an isolated pair of neutral Rh and Au atoms (lowest electronic state found, head-on collision, by centre-of-mass energy) was studied in scalar-relativistic Hartree-Fock (remark: not checked against measurements), where its minimum approach distance at an energy of 1 eV equals 2.169 angstrom, its minimum approach distance at an energy of 3 eV equals 2.023 angstrom, its minimum approach distance at an energy of 10 eV equals 1.787 angstrom, its minimum approach distance at an energy of 30 eV equals 1.520 angstrom, its minimum approach distance at an energy of 100 eV equals 1.225 angstrom and its minimum approach distance at an energy of 300 eV equals 0.978 angstrom. an isolated pair of neutral Na and Te atoms (lowest electronic state found, head-on collision, by centre-of-mass energy) was studied in scalar-relativistic Hartree-Fock (remark: not checked against measurements), where its minimum approach distance at an energy of 1 eV equals 2.124 angstrom, its minimum approach distance at an energy of 3 eV equals 1.938 angstrom, its minimum approach distance at an energy of 10 eV equals 1.619 angstrom, its minimum approach distance at an energy of 30 eV equals 1.297 angstrom, its minimum approach distance at an energy of 100 eV equals 1.002 angstrom and its minimum approach distance at an energy of 300 eV equals 0.765 angstrom. Within scalar-relativistic PBE0, the Zn + Pt system (two neutral atoms in free space) (head-on approach along the lowest potential curve found, at the stated c.m. energy) (remark: not checked against measurements) is found to have a minimum approach distance at an energy of 300 eV of 0.888 angstrom, a minimum approach distance at an energy of 1000 eV of 0.663 angstrom and a minimum approach distance at an energy of 3000 eV of 0.4897 angstrom. Within scalar-relativistic ωB97M-V, the Ne + Ru system (two neutral atoms in free space) (head-on approach along the lowest potential curve found, at the stated c.m. energy) (remark: not checked against measurements) is found to have a minimum approach distance at an energy of 1 eV of 2.048 angstrom, a minimum approach distance at an energy of 3 eV of 1.740 angstrom, a minimum approach distance at an energy of 10 eV of 1.446 angstrom, a minimum approach distance at an energy of 30 eV of 1.191 angstrom, a minimum approach distance at an energy of 100 eV of 0.914 angstrom and a minimum approach distance at an energy of 300 eV of 0.682 angstrom. Within scalar-relativistic CCSD(T), an isolated pair of neutral Cs and Pt atoms (lowest electronic state found, head-on collision, by centre-of-mass energy) (remark: not checked against measurements; lacks spin-orbit coupling, which matters here) is found to have a minimum approach distance at an energy of 1 eV of 1.972 angstrom, a minimum approach distance at an energy of 3 eV of 1.892 angstrom, a minimum approach distance at an energy of 10 eV of 1.732 angstrom, a minimum approach distance at an energy of 30 eV of 1.530 angstrom and a minimum approach distance at an energy of 100 eV of 1.273 angstrom. Within scalar-relativistic ωB97M-V, the Co + La system (two neutral atoms in free space) (head-on approach along the lowest potential curve found, at the stated c.m. energy) (remark: not checked against measurements) is found to have a minimum approach distance at an energy of 1000 eV of 0.629 angstrom and a minimum approach distance at an energy of 3000 eV of 0.4519 angstrom. an isolated pair of neutral Na and Hf atoms (lowest electronic state found, head-on collision, by centre-of-mass energy) was studied in scalar-relativistic PBE0 (remark: not checked against measurements; lacks spin-orbit coupling, which matters here), where its minimum approach distance at an energy of 1 eV equals 2.288 angstrom, its minimum approach distance at an energy of 3 eV equals 1.946 angstrom, its minimum approach distance at an energy of 10 eV equals 1.577 angstrom, its minimum approach distance at an energy of 30 eV equals 1.285 angstrom and its minimum approach distance at an energy of 100 eV equals 0.979 angstrom. Within scalar-relativistic Hartree-Fock, the Al + Sc system (two neutral atoms in free space) (head-on approach along the lowest potential curve found, at the stated c.m. energy) (remark: not checked against measurements) is found to have a minimum approach distance at an energy of 1 eV of 2.193 angstrom, a minimum approach distance at an energy of 3 eV of 1.933 angstrom, a minimum approach distance at an energy of 10 eV of 1.572 angstrom, a minimum approach distance at an energy of 30 eV of 1.241 angstrom, a minimum approach distance at an energy of 100 eV of 0.939 angstrom and a minimum approach distance at an energy of 300 eV of 0.651 angstrom. Within scalar-relativistic Hartree-Fock, the Na + Mo system (two neutral atoms in free space) (head-on approach along the lowest potential curve found, at the stated c.m. energy) (remark: not checked against measurements) is found to have a minimum approach distance at an energy of 1000 eV of 0.4898 angstrom and a minimum approach distance at an energy of 3000 eV of 0.3202 angstrom. the Si + P system (two neutral atoms in free space) (head-on approach along the lowest potential curve found, at the stated c.m. energy) was studied in scalar-relativistic r2SCAN (remark: not checked against measurements), where its minimum approach distance at an energy of 1 eV equals 1.551 angstrom, its minimum approach distance at an energy of 3 eV equals 1.493 angstrom, its minimum approach distance at an energy of 10 eV equals 1.359 angstrom, its minimum approach distance at an energy of 30 eV equals 1.154 angstrom, its minimum approach distance at an energy of 100 eV equals 0.855 angstrom and its minimum approach distance at an energy of 300 eV equals 0.615 angstrom. Within scalar-relativistic PBE0, an isolated neutral Mo–Mo atom pair (head-on approach along the lowest potential curve found, at the stated c.m. energy) (remark: not checked against measurements) is found to have a minimum approach distance at an energy of 1 eV of 1.646 angstrom, a minimum approach distance at an energy of 3 eV of 1.587 angstrom, a minimum approach distance at an energy of 10 eV of 1.472 angstrom, a minimum approach distance at an energy of 30 eV of 1.317 angstrom, a minimum approach distance at an energy of 100 eV of 1.107 angstrom and a minimum approach distance at an energy of 300 eV of 0.901 angstrom. Within scalar-relativistic ωB97M-V, the Cr + Kr system (two neutral atoms in free space) (head-on approach along the lowest potential curve found, at the stated c.m. energy) (remark: not checked against measurements) is found to have a minimum approach distance at an energy of 1 eV of 2.281 angstrom, a minimum approach distance at an energy of 3 eV of 1.954 angstrom, a minimum approach distance at an energy of 10 eV of 1.635 angstrom, a minimum approach distance at an energy of 30 eV of 1.350 angstrom, a minimum approach distance at an energy of 100 eV of 1.051 angstrom and a minimum approach distance at an energy of 300 eV of 0.806 angstrom. Within scalar-relativistic PBE0, an isolated pair of neutral P and Lu atoms (lowest electronic state found, head-on collision, by centre-of-mass energy) (remark: not checked against measurements) is found to have a minimum approach distance at an energy of 1000 eV of 0.565 angstrom and a minimum approach distance at an energy of 3000 eV of 0.3964 angstrom. Within scalar-relativistic LDA, an isolated pair of neutral Ge and Ir atoms (lowest electronic state found, head-on collision, by centre-of-mass energy) (remark: not checked against measurements; lacks spin-orbit coupling, which matters here) is found to have a minimum approach distance at an energy of 1 eV of 1.662 angstrom, a minimum approach distance at an energy of 3 eV of 1.620 angstrom, a minimum approach distance at an energy of 10 eV of 1.515 angstrom, a minimum approach distance at an energy of 30 eV of 1.353 angstrom and a minimum approach distance at an energy of 100 eV of 1.124 angstrom. Within scalar-relativistic CCSD(T), the Be + Tc system (two neutral atoms in free space) (head-on approach along the lowest potential curve found, at the stated c.m. energy) (remark: not checked against measurements) is found to have a minimum approach distance at an energy of 1000 eV of 0.354 angstrom and a minimum approach distance at an energy of 3000 eV of 0.2134 angstrom. the Te + Bi system (two neutral atoms in free space) (head-on approach along the lowest potential curve found, at the stated c.m. energy) was studied in scalar-relativistic ωB97M-V (remark: not checked against measurements), where its minimum approach distance at an energy of 300 eV equals 1.056 angstrom, its minimum approach distance at an energy of 1000 eV equals 0.791 angstrom and its minimum approach distance at an energy of 3000 eV equals 0.579 angstrom.